At the r2SCAN0 level, monoclinic RbTlPdF3Br (Pm, no. 6) shows a mean atomic volume of 22.4 Å^3/atom.

At the DFT-LDA level, monoclinic LaAlTe2 (Pm, no. 6) (remark: without LO-TO splitting) shows a top zone-centre optical mode of 285 cm⁻¹.

At the HSE level, Rb3KH4 (Pm-3m) shows a calculated E_gap of 3.60 eV.

At the r²SCAN level, orthorhombic MgPbTi2O6 (Pmm2, no. 25) (remark: doubtful) shows a hole conductivity effective mass (directional harmonic mean) of 1.652 m₀.

At the M06-2X level, monoclinic CdSnSiO5 (C2/c, no. 15) shows a calculated E_gap of 7.57 eV.

At the MGGAC level, tetragonal NiGa2Se4 (I-42m, no. 121) shows a net magnetization of 0.00 μB/atom.

According to PBEsol+DMFT, tetragonal ScRuCo2C (P4/mmm, no. 123) ((001) biaxial strain, ε = +1%) has a largest persistent d-electron local moment in the paramagnet of 0.367 μB, a largest equal-time local magnetic moment of any d shell of 1.488 μB and a quasiparticle mass renormalization of 1.734.

According to DFT-LDA, orthorhombic ordered Nb0.5Ta0.5Ru2 (Amm2, no. 38) (remark: doubtful: it includes the strain energy of another functional's geometry) has a mixing enthalpy with respect to Cmmm NbTa5 and Cmmm NbRu5 of -1.421 meV atom⁻¹.

According to GGA-PBEsol, rhombohedral CrB3 (R-3m, no. 166) has a mean atomic volume of 7.8 Å^3/atom.

At the r²SCAN level, rhombohedral Al8PAs5Sb2 (R3m, no. 160) (remark: without LO-TO splitting) shows a top zone-centre optical mode of 440 cm⁻¹.

At the r²SCAN level, rhombohedral MgPb3SnS5 (R3m, no. 160) (remark: without LO-TO splitting) shows a top zone-centre optical mode of 283 cm⁻¹.

According to GGA-PBEsol, MgCd3SeTe3 (Amm2) has an average electron effective mass of 0.07 m₀.

At the GGA-PBEsol level, BaSr3Mg2Sb4 (Cm) shows a hole conductivity effective mass (directional harmonic mean) of 0.312 m₀, a G_VRH of 18.84 GPa, a polycrystalline Young's modulus (Hill) of 47.67 GPa, a Poisson's ratio (Hill) of 0.265 and a polycrystalline longitudinal elastic wave velocity vl of 3.607 km s⁻¹.

According to r²SCAN, trigonal Ga3Al3P2Sb4 (P3m1, no. 156) has a heat of formation of -0.26 eV atom⁻¹.

According to HSE, Al2GeSe (I-42d) (+2% biaxial strain in the (001) plane) has a calculated E_gap of 1.88 eV.

According to r²SCAN, rhombohedral AgLiSn2Br6 (R3, no. 146) has a hole conductivity effective mass (directional harmonic mean) of 5.658 m₀.